Relaxed structures from a DFT study of interstitial O near the interface of amorphous HfO2 on monolayer WSe2

They can include metastable forms and reference structures, such as a clean host or a free molecule. Learned potentials proposed many of the starting structures, and made any amorphous part.

A periodic cell (H8Hf50O105Se32W16, charge -1, net moment 1 μB), relaxed in r2SCAN+rVV10:
211
Lattice="13.1978 0 0 0 11.4296 0 0 0 20.1295" pbc="T T T"
Se 6.925 3.417 1.543
Se 1.963 0.556 1.61
Se 5.265 0.589 1.605
Se 8.6 0.56 1.553
Se 11.896 0.567 1.602
Se 0.329 3.416 1.578
Se 3.604 3.396 1.6
Se 10.264 3.419 1.555
Se 1.974 6.291 1.583
Se 5.244 6.276 1.573
Se 8.581 6.312 1.552
Se 11.893 6.282 1.562
Se 0.326 9.146 1.586
Se 3.603 9.159 1.604
Se 6.943 9.159 1.582
Se 10.25 9.155 1.584
W 8.6 2.471 3.205
W 0.332 5.334 3.239
W 3.604 5.306 3.246
W 6.932 5.324 3.204
W 10.23 5.336 3.214
W 5.277 8.2 3.225
W 8.594 8.201 3.238
W 11.885 8.175 3.249
W 6.945 11.063 3.239
W 1.955 2.462 3.274
W 5.287 2.499 3.256
W 11.883 2.468 3.259
W 1.96 8.189 3.262
W 0.336 11.038 3.288
W 3.623 11.041 3.274
W 10.23 11.058 3.256
Se 5.299 0.585 4.921
Se 8.585 0.591 4.912
Se 11.873 0.573 4.945
Se 0.314 3.441 4.928
Se 3.617 3.417 4.931
Se 6.973 3.434 4.873
Se 10.217 3.441 4.894
Se 1.96 6.279 4.913
Se 5.28 6.264 4.862
Se 8.575 6.28 4.878
Se 11.867 6.27 4.912
Se 0.32 9.124 4.948
Se 3.634 9.125 4.924
Se 6.932 9.148 4.901
Se 10.235 9.142 4.92
Se 1.979 0.561 4.958
H 4.883 7.681 7.145
O 5.519 3.674 7.297
H 8.323 6.938 7.55
H 0.294 0.224 7.678
O 0.912 2.025 7.739
H 2.36 5.459 7.703
O 3.129 6.05 7.709
O 10.893 2.564 7.836
O 0.032 10.725 7.793
O 5.339 7.214 7.855
O 8.302 7.701 8.139
O 3.232 9.23 8.055
O 4.134 0.973 8.319
O 13.134 4.999 8.418
Hf 5.815 2.097 8.475
O 7.756 1.512 8.622
Hf 12.67 3.118 8.616
Hf 4.913 5.115 8.56
O 0.964 7.747 8.609
O 11.769 8.504 8.949
O 6.115 10.303 8.889
O 3.224 3.789 9.017
Hf 2.389 1.918 9.059
O 10.642 6.18 9.202
Hf 2.913 7.582 9.164
Hf 0.307 9.575 9.345
Hf 4.044 10.481 9.311
Hf 9.939 2.067 9.432
Hf 6.512 8.135 9.421
Hf 9.917 8.021 9.512
Hf 12.734 6.562 9.612
O 9.724 11.373 9.748
O 2.1 0.015 9.754
O 5.777 3.629 9.785
O 6.343 6.153 9.784
O 8.79 3.759 9.884
O 8.22 9.196 10.039
Hf 7.628 11.275 9.965
O 11.802 1.346 10.13
O 4.633 8.593 10.141
O 0.895 2.961 10.179
O 3.921 5.938 10.252
O 11.379 3.635 10.351
O 5.949 1.253 10.478
O 2.102 9.11 10.547
O 1.553 6.241 10.644
Hf 10.012 5.085 10.943
Hf 7.239 3.027 11.032
Hf 2.543 4.36 10.98
O 12.987 10.677 11.036
O 3.194 2.194 11.1
O 9.147 6.972 11.197
O 13.044 8.109 11.152
O 8.442 1.363 11.347
O 10.525 9.088 11.296
Hf 11.066 11.207 11.338
O 4.133 10.82 11.4
O 11.804 5.987 11.483
O 6.494 7.918 11.647
Hf 5.391 6.085 11.712
Hf 12.755 2.694 11.797
O 7.039 10.493 11.768
Hf 1.779 11.066 11.833
O 6.849 4.734 12.12
Hf 1.666 7.798 12.117
Hf 8.473 8.802 12.187
Hf 4.539 1.37 12.317
O 4.07 4.56 12.322
O 1.052 4.212 12.383
O 9.338 3.896 12.492
Hf 5.206 9.385 12.485
O 11.233 1.39 12.593
O 3.693 7.813 12.551
O 0.792 1.284 12.672
Hf 11.654 7.696 12.666
O 6.428 2.281 12.826
O 9.381 10.692 12.97
O 1.4 9.574 13.138
Hf 7.666 0.55 13.242
O 3.028 0.297 13.316
O 11.954 3.745 13.357
O 0.422 7.191 13.603
O 5.619 11.36 13.562
O 9.759 8.139 13.667
O 7.168 8.988 13.797
O 11.96 9.491 13.759
Hf 7.85 4.107 13.874
O 5.292 6.298 13.875
O 3.733 2.536 13.979
Hf 0.147 5.099 14.095
O 8.039 6.149 14.083
O 11.438 6.21 14.145
Hf 10.557 2.494 14.168
O 8.564 2.131 14.252
Hf 4.219 4.419 14.401
O 2.616 5.667 14.423
Hf 1.938 1.583 14.452
O 4.774 9.051 14.524
Hf 10.28 9.995 14.841
O 0.803 3.211 14.872
O 6.184 3.998 15.033
Hf 6.658 7.454 14.951
O 10.615 0.61 15.069
Hf 3.497 7.385 15.069
Hf 0.37 9.383 15.085
O 9.588 4.297 15.224
Hf 9.767 6.485 15.185
O 7.674 11.292 15.187
O 1.22 11.291 15.42
Hf 5.602 10.72 15.49
O 2.205 8.736 15.731
O 11.505 2.673 16.071
O 13.147 5.21 16.113
O 10.251 8.305 16.071
O 5.165 7.063 16.236
O 11.989 10.194 16.211
O 7.934 6.93 16.41
O 2.351 2.084 16.486
O 6.03 1.202 16.585
O 4.171 4.102 16.564
O 13.149 7.884 16.631
O 6.529 9.343 16.625
O 4.012 11.088 16.778
Hf 8.227 0.846 16.935
Hf 0.219 3.278 16.884
O 2.93 6.588 16.925
Hf 11.425 0.625 17
O 8.067 2.935 16.99
Hf 6.131 3.393 16.988
O 9.581 10.698 16.965
O 10.131 5.889 17.183
Hf 10.077 3.758 17.251
Hf 1.914 0.152 17.373
O 0.086 1.221 17.565
Hf 1.726 8.001 17.747
Hf 12.391 6.235 17.803
O 9.956 1.693 17.889
Hf 10.606 9.047 17.896
O 6.443 5.138 17.979
Hf 3.18 3.122 18.084
O 11.896 4.193 18.133
Hf 4.688 6.404 18.05
Hf 8.116 6.42 18.258
O 1.404 9.94 18.28
Hf 5.037 0.521 18.361
O 1.386 3.749 18.404
O 7.266 0.044 18.499
Hf 6.928 9.399 18.531
O 5.197 2.587 18.635
O 8.775 8.426 18.673
O 3.092 1.119 18.796
O 0.815 6.625 18.836
O 11.549 10.714 18.77
O 6.373 7.456 18.856
O 11.399 7.598 18.886
O 3.635 8.013 18.866
O 8.961 4.593 18.968
H 12.48 10.558 19
O 3.579 5.003 19.14
H 4.112 8.845 19.119
H 2.657 5.326 19.208
O 5.188 10.137 19.227
H 8.336 3.977 19.37

A periodic cell (H8Hf50O105Se32W16, charge -2), relaxed in r2SCAN+rVV10:
211
Lattice="13.1978 0 0 0 11.4296 0 0 0 20.1295" pbc="T T T"
Se 8.552 0.588 1.529
Se 6.872 3.434 1.497
Se 10.212 3.435 1.531
Se 5.182 6.302 1.512
Se 8.54 6.335 1.506
Se 11.837 6.306 1.535
Se 6.898 9.189 1.537
Se 1.897 0.579 1.583
Se 5.209 0.611 1.56
Se 11.84 0.597 1.577
Se 0.27 3.436 1.554
Se 3.537 3.406 1.559
Se 1.9 6.313 1.551
Se 0.269 9.169 1.562
Se 3.533 9.197 1.565
Se 10.202 9.182 1.552
W 6.879 5.351 3.141
W 1.904 2.481 3.245
W 5.228 2.515 3.209
W 8.538 2.502 3.176
W 11.824 2.497 3.237
W 0.259 5.348 3.214
W 3.538 5.332 3.185
W 10.181 5.351 3.181
W 1.915 8.213 3.23
W 5.213 8.229 3.164
W 8.537 8.227 3.194
W 11.826 8.203 3.221
W 3.566 11.076 3.239
W 6.888 11.089 3.199
W 10.183 11.077 3.228
W 0.268 11.059 3.26
Se 6.904 3.474 4.827
Se 5.21 6.291 4.766
Se 8.511 6.3 4.825
Se 6.868 9.166 4.849
Se 1.923 0.581 4.927
Se 5.244 0.615 4.882
Se 8.524 0.615 4.876
Se 11.815 0.598 4.92
Se 3.567 3.448 4.886
Se 0.26 3.462 4.904
Se 10.155 3.464 4.869
Se 1.907 6.295 4.869
Se 11.805 6.295 4.884
Se 0.268 9.144 4.914
Se 3.589 9.152 4.887
Se 10.172 9.162 4.888
H 5.481 7.064 6.91
O 5.51 3.418 7.329
H 2.599 5.634 7.421
H 8.518 6.978 7.39
H 0.288 0.336 7.586
O 3.381 6.164 7.637
O 5.96 6.654 7.638
O 0.887 2.059 7.743
O 0.031 10.836 7.726
O 10.875 2.594 7.87
O 8.464 7.695 8.034
O 2.724 9.424 8.182
O 4.005 0.989 8.29
Hf 5.852 1.844 8.509
Hf 5.002 4.926 8.546
O 13.104 5.023 8.46
O 0.978 7.677 8.542
Hf 12.652 3.147 8.629
O 6.082 10.943 8.703
O 7.881 1.592 8.758
O 11.889 8.581 8.948
O 3.167 3.838 8.98
Hf 2.36 1.951 9.052
Hf 2.897 7.546 9.148
Hf 0.579 9.645 9.146
O 10.695 6.269 9.204
Hf 4.042 10.514 9.221
Hf 6.699 7.778 9.309
O 4.825 8.541 9.321
Hf 10.016 8.126 9.442
Hf 9.943 2.089 9.474
Hf 12.75 6.62 9.617
O 2.097 0.026 9.79
O 5.738 3.471 9.792
O 9.786 11.363 9.773
O 8.793 3.805 9.898
O 6.455 5.937 9.885
O 8.179 9.207 9.907
Hf 7.667 11.275 9.971
O 11.872 1.366 10.129
O 0.903 2.995 10.192
O 4.011 5.946 10.206
O 11.362 3.649 10.382
O 5.995 1.241 10.603
O 1.645 6.266 10.589
O 2.211 9.061 10.602
Hf 9.983 5.136 10.927
O 13.066 10.608 10.94
Hf 7.25 3.029 11.025
Hf 2.569 4.374 10.952
O 9.03 7.009 11.048
O 3.252 2.225 11.08
O 13.131 8.055 11.207
O 10.548 9.066 11.271
O 4.261 10.7 11.298
Hf 11.173 11.187 11.287
O 8.482 1.38 11.376
O 11.755 6.014 11.504
O 6.404 7.953 11.495
Hf 5.38 6.087 11.75
Hf 12.773 2.701 11.786
O 7.122 10.466 11.774
Hf 1.775 11.008 11.814
Hf 1.74 7.762 12.133
Hf 8.504 8.786 12.116
O 6.824 4.701 12.176
Hf 4.593 1.357 12.277
O 4.044 4.593 12.34
O 1.073 4.266 12.362
O 3.839 7.807 12.386
O 9.367 3.948 12.5
Hf 5.289 9.384 12.548
O 11.264 1.375 12.566
O 0.816 1.259 12.651
Hf 11.732 7.686 12.693
O 6.477 2.286 12.874
O 9.418 10.661 12.967
O 3.079 0.271 13.228
Hf 7.714 0.549 13.227
O 1.471 9.527 13.16
O 11.997 3.735 13.367
O 0.48 7.192 13.649
O 9.792 8.091 13.604
O 5.66 11.339 13.559
O 7.171 8.883 13.722
O 12.006 9.503 13.745
Hf 7.869 4.066 13.879
O 5.294 6.302 13.921
O 3.779 2.51 13.963
Hf 0.196 5.089 14.103
O 8.054 6.119 14.097
Hf 10.61 2.475 14.158
O 11.504 6.204 14.181
O 8.621 2.107 14.264
Hf 1.985 1.547 14.416
Hf 4.246 4.393 14.413
O 2.651 5.68 14.44
O 4.797 9.032 14.557
O 0.867 3.183 14.837
Hf 10.309 9.985 14.805
O 10.693 0.583 15.036
Hf 6.692 7.42 14.988
O 6.206 4.017 15.058
Hf 0.41 9.338 15.089
O 9.634 4.274 15.221
Hf 9.799 6.459 15.171
Hf 3.537 7.351 15.162
O 7.709 11.262 15.168
O 1.271 11.262 15.392
Hf 5.641 10.714 15.502
O 2.25 8.726 15.774
O 10.25 8.297 16.029
O 11.556 2.648 16.052
O 0.027 5.174 16.12
O 12.027 10.153 16.212
O 5.216 7.04 16.299
O 7.975 6.871 16.429
O 2.368 2.059 16.472
O 6.062 1.189 16.578
O 4.184 4.058 16.551
O 13.192 7.849 16.62
O 6.589 9.317 16.602
O 4.046 11.076 16.767
Hf 8.258 0.838 16.914
Hf 0.271 3.236 16.861
O 9.618 10.693 16.927
Hf 11.46 0.599 16.98
O 8.09 2.926 16.977
Hf 6.16 3.396 17.007
O 2.969 6.569 16.97
Hf 10.118 3.743 17.234
O 10.201 5.874 17.164
Hf 1.948 0.125 17.355
O 0.12 1.184 17.547
Hf 12.423 6.195 17.791
Hf 1.745 7.989 17.779
O 9.987 1.679 17.852
Hf 10.651 9.031 17.859
O 6.466 5.123 18.023
Hf 3.204 3.095 18.085
O 11.937 4.156 18.112
Hf 4.73 6.405 18.12
Hf 8.157 6.409 18.289
O 1.421 9.927 18.281
Hf 5.069 0.509 18.364
O 1.41 3.713 18.397
O 7.305 0.033 18.48
Hf 6.979 9.394 18.523
O 5.222 2.574 18.634
O 8.821 8.415 18.642
O 3.121 1.091 18.778
O 0.84 6.595 18.834
O 11.446 7.59 18.844
O 11.55 10.708 18.754
O 9.012 4.579 18.94
O 6.424 7.456 18.869
O 3.664 8.022 18.879
H 12.467 10.568 19.039
O 3.594 4.979 19.125
H 4.143 8.858 19.123
H 2.671 5.298 19.201
O 5.219 10.113 19.178
H 8.416 3.967 19.392

A periodic cell (H8Hf50O105Se32W16, charge -2), relaxed in r2SCAN+rVV10:
211
Lattice="13.1978 0 0 0 11.4296 0 0 0 20.1295" pbc="T T T"
Se 8.615 0.542 1.534
Se 6.933 3.399 1.523
Se 10.275 3.398 1.532
Se 8.592 6.289 1.527
Se 11.904 6.264 1.541
Se 1.97 0.537 1.594
Se 5.272 0.572 1.573
Se 11.908 0.553 1.581
Se 0.342 3.395 1.562
Se 3.608 3.381 1.585
Se 1.98 6.266 1.57
Se 5.252 6.256 1.55
Se 0.339 9.125 1.567
Se 3.608 9.144 1.587
Se 6.95 9.142 1.555
Se 10.262 9.135 1.558
W 5.291 2.47 3.229
W 8.608 2.456 3.182
W 11.89 2.456 3.238
W 0.328 5.308 3.222
W 3.617 5.298 3.228
W 6.942 5.311 3.181
W 10.246 5.311 3.19
W 1.979 8.168 3.24
W 5.282 8.176 3.201
W 8.601 8.184 3.208
W 11.893 8.162 3.226
W 6.954 11.048 3.21
W 10.25 11.033 3.231
W 1.972 2.439 3.258
W 0.337 11.016 3.265
W 3.635 11.032 3.253
Se 6.98 3.414 4.843
Se 5.294 6.25 4.847
Se 8.588 6.262 4.848
Se 1.987 0.537 4.936
Se 5.313 0.566 4.898
Se 8.596 0.57 4.882
Se 11.882 0.556 4.921
Se 0.323 3.42 4.909
Se 3.628 3.4 4.909
Se 10.224 3.422 4.872
Se 1.966 6.257 4.889
Se 11.873 6.255 4.89
Se 0.331 9.103 4.922
Se 3.645 9.11 4.9
Se 6.941 9.13 4.868
Se 10.241 9.121 4.895
H 5.064 7.599 7.082
O 5.554 3.714 7.318
H 8.385 6.893 7.521
H 0.364 0.213 7.625
O 0.947 1.994 7.711
H 2.36 5.533 7.672
O 3.173 6.061 7.687
O 10.945 2.501 7.782
O 0.104 10.718 7.772
O 5.298 7.221 7.939
O 8.338 7.637 8.133
O 3.394 9.383 8.068
O 4.139 1.018 8.162
Hf 5.871 2.075 8.415
O 13.169 4.978 8.364
O 7.789 1.432 8.51
Hf 12.707 3.094 8.561
Hf 4.892 5.071 8.604
O 1.085 7.735 8.576
O 6.259 10.145 8.732
O 11.854 8.497 8.906
Hf 2.427 1.879 9.018
O 3.241 3.785 9.029
Hf 3.077 7.716 9.041
O 10.7 6.193 9.097
Hf 0.389 9.559 9.305
Hf 4.295 10.622 9.332
Hf 9.957 2.024 9.358
Hf 6.592 8.077 9.437
Hf 9.986 8.035 9.458
Hf 12.825 6.551 9.557
O 8.831 3.764 9.682
O 9.757 11.339 9.721
O 2.191 11.427 9.749
O 5.823 3.506 9.825
O 6.318 6.087 9.84
Hf 7.641 11.235 9.866
O 8.282 9.17 10.019
O 11.825 1.309 10.101
O 0.904 2.934 10.141
O 5.77 0.884 10.206
O 3.864 6.003 10.249
O 4.754 8.658 10.19
O 11.398 3.594 10.293
O 2.152 9.04 10.527
O 1.443 6.117 10.691
Hf 10.068 5.1 10.77
Hf 7.388 3.216 11.049
Hf 2.504 4.34 10.952
O 13.042 10.645 10.992
O 3.209 2.173 11.063
O 9.186 6.967 11.106
O 13.094 8.091 11.116
O 8.39 1.404 11.212
O 10.586 9.061 11.257
Hf 11.113 11.169 11.289
O 11.818 5.973 11.411
O 4.102 10.762 11.425
Hf 5.299 6.138 11.742
O 6.564 7.878 11.68
O 7.064 10.468 11.708
Hf 12.766 2.64 11.752
Hf 1.821 10.995 11.809
Hf 1.718 7.717 12.055
O 9.093 4.03 12.234
O 6.685 4.732 12.24
Hf 8.522 8.782 12.155
Hf 4.527 1.313 12.257
O 3.994 4.595 12.308
O 1.044 4.104 12.392
O 3.768 7.742 12.526
Hf 5.261 9.37 12.457
O 0.804 1.225 12.628
O 11.25 1.341 12.565
O 6.385 2.164 12.614
Hf 11.713 7.661 12.613
O 9.414 10.683 12.911
Hf 7.673 0.544 13.148
O 1.448 9.489 13.114
O 3.032 0.254 13.311
O 11.884 3.724 13.271
O 0.452 7.105 13.53
O 5.636 11.317 13.525
O 9.821 8.119 13.617
O 12.011 9.461 13.729
O 7.262 9.015 13.804
O 3.732 2.501 13.927
Hf 7.881 4.17 13.886
O 8.627 2.175 14.02
Hf 0.12 5.042 14.047
O 5.295 6.282 13.952
O 8.066 6.185 14.076
O 11.458 6.181 14.103
Hf 10.608 2.419 14.171
Hf 1.935 1.556 14.404
Hf 4.241 4.375 14.357
O 2.646 5.62 14.438
O 4.847 9.013 14.502
O 0.719 3.127 14.823
Hf 10.33 9.958 14.792
O 6.21 3.889 14.974
Hf 6.675 7.503 14.961
O 10.635 0.569 15.051
O 9.636 4.28 15.147
Hf 3.543 7.335 15.068
Hf 0.416 9.354 15.06
O 7.678 11.403 15.135
Hf 9.8 6.485 15.155
O 1.235 11.265 15.387
Hf 5.632 10.732 15.463
O 2.252 8.707 15.703
O 10.271 8.289 16.038
O 11.505 2.628 16.067
O 13.158 5.161 16.068
O 12.011 10.164 16.185
O 5.2 7.136 16.281
O 2.332 2.086 16.444
O 7.955 6.928 16.399
O 4.209 4.062 16.519
O 6.041 1.168 16.606
O 13.194 7.84 16.572
O 6.601 9.387 16.604
O 4.022 11.084 16.743
O 8.097 2.893 16.883
Hf 0.235 3.233 16.855
O 2.967 6.547 16.911
O 9.585 10.67 16.927
Hf 11.433 0.586 16.995
Hf 8.234 0.803 16.96
Hf 6.152 3.361 16.964
O 10.144 5.855 17.139
Hf 10.095 3.737 17.223
Hf 1.936 0.132 17.335
O 0.093 1.185 17.544
Hf 1.76 7.971 17.716
Hf 12.428 6.202 17.759
O 9.959 1.664 17.881
O 6.468 5.116 17.932
Hf 10.606 9.02 17.878
Hf 3.194 3.111 18.048
O 11.909 4.163 18.097
Hf 4.715 6.39 18.053
Hf 8.133 6.398 18.245
O 1.427 9.913 18.221
Hf 5.039 0.501 18.36
O 1.401 3.741 18.36
O 7.275 0.025 18.534
Hf 6.939 9.384 18.536
O 5.21 2.576 18.608
O 8.792 8.403 18.653
O 3.097 1.113 18.755
O 0.839 6.596 18.791
O 6.4 7.434 18.844
O 11.427 7.566 18.82
O 11.535 10.688 18.751
O 8.977 4.558 18.918
O 3.642 7.983 18.859
H 12.452 10.546 19.034
O 3.601 4.97 19.108
H 4.114 8.82 19.108
H 2.685 5.299 19.209
O 5.174 10.095 19.166
H 8.397 3.956 19.403

A periodic cell (H8Hf50O105Se32W16, charge -2), relaxed in r2SCAN+rVV10:
211
Lattice="13.1978 0 0 0 11.4296 0 0 0 20.1295" pbc="T T T"
Se 7.009 3.486 1.54
Se 10.349 3.48 1.55
Se 8.675 6.379 1.532
Se 2.051 0.626 1.617
Se 8.687 0.634 1.554
Se 11.984 0.64 1.589
Se 5.349 0.659 1.604
Se 0.416 3.485 1.578
Se 3.685 3.465 1.6
Se 11.987 6.341 1.558
Se 2.053 6.363 1.587
Se 5.323 6.357 1.558
Se 0.424 9.217 1.579
Se 7.036 9.243 1.564
Se 10.341 9.225 1.553
Se 3.686 9.256 1.61
W 8.684 2.548 3.206
W 0.406 5.395 3.242
W 3.688 5.389 3.234
W 7.022 5.407 3.183
W 10.325 5.396 3.201
W 11.97 8.248 3.223
W 5.363 8.286 3.209
W 8.687 8.277 3.213
W 7.036 11.136 3.236
W 10.329 11.115 3.241
W 2.045 2.531 3.273
W 11.965 2.542 3.253
W 5.368 2.568 3.251
W 2.062 8.265 3.26
W 0.41 11.107 3.28
W 3.71 11.129 3.288
Se 5.366 6.36 4.831
Se 11.953 0.641 4.935
Se 5.398 0.673 4.929
Se 8.685 0.656 4.9
Se 0.397 3.507 4.929
Se 3.695 3.5 4.915
Se 7.055 3.524 4.863
Se 10.304 3.511 4.894
Se 11.947 6.348 4.901
Se 2.045 6.35 4.903
Se 8.668 6.355 4.851
Se 0.401 9.191 4.93
Se 3.731 9.202 4.928
Se 7.029 9.214 4.886
Se 10.332 9.201 4.896
Se 2.053 0.633 4.959
H 5.611 6.7 7.119
O 5.43 3.402 7.266
H 2.613 5.595 7.426
H 0.353 0.345 7.562
H 8.431 6.473 7.598
O 3.417 6.047 7.717
O 9.374 9.729 7.733
O 0.14 10.83 7.677
O 0.877 2.06 7.803
O 10.897 2.51 7.928
O 5.952 6.298 7.928
Hf 5.97 1.728 8.148
O 8.321 7.282 8.108
O 2.85 9.388 8.19
O 4.039 0.992 8.361
O 8.009 1.42 8.354
O 13.075 5.011 8.522
O 1.051 7.666 8.547
O 6.094 10.994 8.497
Hf 12.614 3.136 8.681
Hf 4.926 4.666 8.743
Hf 8.169 10.812 8.755
O 11.964 8.612 8.886
O 10.687 6.38 8.984
Hf 2.343 1.868 9.112
O 3.105 3.788 9.122
Hf 9.965 8.305 9.116
Hf 0.623 9.637 9.116
Hf 2.982 7.529 9.151
Hf 4.174 10.458 9.209
O 4.986 8.498 9.374
Hf 9.829 2.087 9.531
Hf 6.802 7.383 9.535
O 8.708 3.861 9.593
Hf 12.697 6.699 9.558
O 5.782 2.899 9.726
O 7.992 9.096 9.839
O 2.072 11.382 9.79
O 9.72 11.375 9.918
O 6.429 5.432 10.221
O 4.028 6.006 10.236
O 11.741 1.361 10.324
O 0.81 2.916 10.272
O 11.242 3.66 10.412
Hf 9.873 5.271 10.585
O 1.607 6.253 10.627
O 2.228 9.035 10.631
O 8.758 7.024 10.779
O 13.018 10.584 10.915
Hf 2.321 4.368 11.004
O 3.13 2.14 11.12
Hf 7.276 3.404 11.054
O 10.444 9.021 11.123
O 13.098 8.047 11.191
O 8.498 1.763 11.262
O 4.347 10.803 11.26
O 11.557 6.102 11.387
Hf 11.111 11.12 11.391
O 6.346 7.798 11.617
O 7.065 10.431 11.719
Hf 12.593 2.67 11.841
Hf 1.644 11.004 11.8
Hf 5.167 6.076 11.932
Hf 8.429 8.821 11.993
O 8.817 4.434 12.149
Hf 1.693 7.745 12.141
O 6.241 1.948 12.246
Hf 4.368 1.282 12.374
O 0.837 4.271 12.395
O 3.705 4.67 12.41
O 3.777 7.789 12.476
O 6.278 4.467 12.597
Hf 11.646 7.697 12.622
Hf 5.325 9.412 12.556
O 0.738 1.256 12.664
O 11.262 1.257 12.806
Hf 7.661 0.573 12.903
O 9.416 10.716 12.854
O 1.329 9.516 13.161
O 2.931 0.158 13.305
O 11.749 3.743 13.382
O 9.729 8.114 13.494
O 0.408 7.131 13.628
O 11.882 9.577 13.638
O 5.594 11.334 13.566
O 7.152 8.928 13.712
O 8.525 2.284 13.895
O 3.695 2.46 13.984
Hf 7.853 4.248 13.951
Hf 0.001 5.077 14.132
O 11.414 6.234 14.138
O 5.2 6.32 14.091
O 7.981 6.254 14.117
Hf 10.5 2.419 14.275
Hf 1.872 1.536 14.431
Hf 4.278 4.35 14.428
O 2.681 5.599 14.619
O 4.801 9.025 14.597
O 0.697 3.147 14.833
Hf 10.185 10.057 14.755
Hf 0.312 9.411 15.027
O 7.732 11.341 15.021
O 6.235 3.928 15.111
Hf 6.632 7.551 15.07
O 9.611 4.304 15.18
Hf 9.742 6.53 15.156
Hf 3.499 7.311 15.238
O 10.184 0.678 15.348
O 1.214 11.248 15.421
Hf 5.684 10.755 15.475
O 2.033 8.602 15.767
O 10.137 8.382 15.935
O 11.904 10.327 16.014
O 11.51 2.614 16.11
O 13.133 5.202 16.161
O 5.18 7.16 16.419
O 2.28 2.086 16.47
O 4.216 3.975 16.535
O 7.936 6.857 16.452
O 6.091 1.162 16.57
O 6.709 9.36 16.553
Hf 8.318 0.798 16.833
O 12.865 8.029 16.83
O 4.036 11.085 16.755
O 8.136 2.884 16.886
Hf 0.248 3.225 16.885
Hf 6.203 3.408 17.074
O 10.207 5.88 17.12
O 2.949 6.607 17.081
Hf 11.396 0.59 17.151
O 9.595 10.614 17.205
Hf 10.099 3.747 17.267
Hf 1.964 0.147 17.369
O 0.093 1.193 17.59
Hf 1.675 8.02 17.817
Hf 10.818 8.926 17.779
Hf 12.363 6.14 17.912
O 9.973 1.712 17.994
Hf 3.216 3.11 18.079
O 6.438 5.151 18.064
O 11.904 4.117 18.182
Hf 4.738 6.506 18.224
Hf 5.105 0.494 18.347
Hf 8.166 6.447 18.32
O 1.391 9.967 18.305
O 1.424 3.773 18.368
O 7.309 0.081 18.465
Hf 7.126 9.46 18.489
O 5.236 2.56 18.649
O 8.886 8.371 18.612
O 11.762 10.555 18.705
O 3.129 1.113 18.763
O 9.004 4.586 18.938
O 0.807 6.628 18.879
O 6.465 7.53 18.896
O 3.598 8.109 18.938
H 12.714 10.426 18.887
O 11.302 7.453 18.958
O 3.633 4.978 19.134
H 4.115 8.938 19.138
O 5.296 10.102 19.136
H 2.707 5.291 19.204
H 8.457 3.986 19.463
